DFT results

FeCo5Al4 in P4/mmm, pressure: 5 GPa by r2SCAN -> net moment 0.5 μB per atom